With HSEsol, we obtain for the complex formed by a substitutional C impurity at the O site and Cu at an interstitial site in alpha-quartz silicon dioxide (most stable configuration of each charge state) (remark: the spin is unsure; the supercell may bias an open shell's anisotropy; not checked against measurements) a biaxial strain coefficient of the formation energy ((001) plane, tensile strain positive) in charge state +1, Fermi energy at the valence-band maximum of -72 meV/%, a strain sensitivity of the defect formation energy under [100] uniaxial tensile stress, signed minimum over orientations (q = +1, Fermi level at VBM) of -57 meV/% and a formation energy change per unit tensile strain under [100] uniaxial stress, highest value over orientations, q = +1, EF at the valence band maximum of -15 meV/%.